| Crystal | Case | Method | Remark | Effective coordination number in cation layer 1 (counted from the surface, mean of both faces) |
|---|---|---|---|---|
| slab model of the orthorhombic Pca21 ZrO2 (100) surface (free-standing, 2 cation layers) | polar axis along c, in-plane lattice parameters relaxed, areas refer to the as-cut cell, clean surfaces | r²SCAN+rVV10 | not checked against measurements; the film left that phase as it relaxed, and what it became depends on the search | 4.9 |